Computed values

formula	space group	method	result
monoclinic Mg<sub>3</sub>Sn<sub>2</sub>Se<sub>2</sub>Te<sub>3</sub>	C2/m, monoclinic	MACE-MPA-0 (machine-learned potential)	energy of formation -0.70 eV per atom
orthorhombic ordered Cs<sub>0.5</sub>Rb<sub>0.5</sub>Cu<sub>2</sub>As	Pmm2, orthorhombic	PBEsol	volume 23.4 Å³ per atom